First-principles data

diamond cubic Si (Fd-3m), interstitial Ge, charge +1, spin 1/2, about C3v symmetry, nucleus: Si with 4 Si at 2.35 to 2.38 Å, 5.09 Å from the atom with the most spin
functional: DD-PBE0 on HSE06 geometries
remark: this charge is never the stable one; probably depends on the cell's size
net spin on the atom (in its Voronoi cell): 0.028 electrons